## Mg4H2O5 (P-3m1), neutral oxygen monovacancy (site 2 of 3), calculated in a cell of 44 atoms
PBE+D3(BJ) results
mean outward shift of the defect site's first shell of neighbours: -0.951 Å
largest shift of a host atom: 0.951 Å